First-principles data

Au9Sn2W (P1), dopants on nearby sites by DFT-r2SCAN => shortest distance between the two W atoms 2.444 Å